Calculated properties

We ran r²SCAN on tetragonal Ag2GaBO4 in I-4, tetragonal and found that its B_0 is 153 GPa.

When Na5NpTe4 in Immm is calculated with r2SCAN+rVV10, the minimum Na–Te interatomic distance is 3.00 Å and the minimum Np–Te interatomic distance is 3.20 Å.

We ran r2SCAN+U on orthorhombic K5CrO4F2 in Amm2, orthorhombic and found that its mean Cr spin magnetic moment including the spin polarization it induces is 1 Bohr magnetons.

When orthorhombic C2HN3PbS in Pbca, orthorhombic is calculated with r2SCAN+rVV10, the theoretical E_g^dir is 2.53 eV and the theoretical SOC-corrected band gap is 2.22 eV.